DFT results

formula; symmetry; method; elastic constant C55 [GPa]
Au4In2SnSb; Fmmm; r2SCAN; 5.1